First-principles data

We ran rMS-RPBEl on AgBaTe₃Y [Cmcm, orthorhombic] and found that its calculated band gap Eg is 0.98 eV.
We ran DFT (PBEsol) on Ge₂O₈SiTi [Pmmm, orthorhombic] and found that its calculated band gap Eg is 1.31 eV.
When the (100) surface of BGa₂N₂P [Imm2, orthorhombic] (4.8 Å film) is calculated with hybrid DFT (HSE06), the calculated band gap Eg is 1.59 eV.
When the (010) surface of Pb₄Se₅Sr [Immm, orthorhombic] (12.2 Å film) is calculated with SCAN+rVV10, the calculated band gap Eg is 1.35 eV.
We ran hybrid DFT (HSE06) on Ag₄Al₄CaSr [Imma, orthorhombic] and found that its calculated band gap Eg is 0.00 eV.
When InPdPtZr [F-43m, cubic] is calculated with DFT (r2SCAN), the calculated band gap Eg is 0.00 eV.
When a (100) slab of Al₃Au₃La (about 9 Å thick (on the ordered crystal's own axes), with Ga for the outermost Al) is calculated with hybrid DFT (HSE06), the calculated band gap Eg is 0.00 eV.
When the (10-10) surface of AlAuHf [P-62m, hexagonal] (11.7 Å film) is calculated with hybrid DFT (HSE06), the calculated band gap Eg is 0.00 eV.